* In4SnGeS2 (I-4): OFR2 calculated electronic band gap 0.00 eV
* barium indium telluride (BaIn2Te4) (I422): BEEF-vdW formation energy per atom -0.79 eV per atom
* Ta-Nb-Co-Ga compound Ta2NbCo6Ga3 (Immm): PBEsol+DMFT maximum dynamically screened moment of a d shell in the paramagnetic state 0.536 μB, largest instantaneous d-electron local moment 1.696 μB, quasiparticle mass enhancement factor m*/mb 1.943
* Na2GeBr2Cl2 (Cmmm), +3% uniaxial strain along [010], other dimensions held: PBE0 calculated electronic band gap 4.38 eV
* AgAuAlAsS4 (P1): HSE06 hybrid DFT (remark: doubtful: it relaxed to a cell whose proportions differ from the given one's by over 8%) formation energy per atom -0.39 eV per atom
* potassium lithium lead oxide (K2Li2PbO4) (C2/m): DFT-LDA calculated electronic band gap 1.72 eV
* NbRu2Al (Fm-3m): DFT (PBEsol) formation energy per atom -0.64 eV per atom
* cesium potassium silver antimonide (Cs3K2AgSb2) (R-3m): PET-OMAD-S (machine-learned potential) atomic volume 39.9 A^3/atom